Simulation summary

Formula, Method, Remark, Excess energy of Sb on a substitutional site over the most favorable Sb configuration there [eV], Excess energy of the Sb_Rh–V_Rh defect complex over the most favorable Sb state there [eV]
Sb diffusion along the Σ11 (113)[1-10] symmetric tilt grain boundary in fcc Rh, RPBE, the same calculation in r2SCAN missed its lab check, 0.00, 0.92